Calculated properties

α-cristobalite SiO2(101) with 4.9 single silanols per nm², reaction Ga-O-H* + Sn(NMe2)4 → Ga-O-Sn(NMe2)3* + HNMe2 (next cycle's ligand exchange; following O-H* + GaMe3 → O-GaMe2* + CH4 and then O-GaMe2* + H2O → O-GaMe(OH)* + CH4 and then O-GaMe(OH)* + H2O → O-Ga(OH)2* + CH4; the grafted Ga is bonded to one O and one OH of the surface), 1.63 nm² cell / HSE06-D3(BJ)//r2SCAN+rVV10 with a ωB97M-V cluster correction (remark: not checked against measurements; includes a rearrangement of the surface; the starting surface has a lower form) / adsorption energy before reaction (negative if bound) -2.02 eV